Simulation summary

According to optB86b-vdW on r2SCAN geometries, Ir impurity in zirconium in P6₃/mmc (remark: the same calculation in r2SCAN missed its lab check on differences between solutes) has an equilibrium activation energy of diffusion by vacancies, from its most stable site of 2.89 eV.
At the RPBE on r2SCAN geometries level, Cd impurity in aluminium in Fm3̄m (remark: the same calculation in r2SCAN missed its lab check on differences between solutes) shows an equilibrium activation energy of diffusion by vacancies, from its most stable site of 1.02 eV.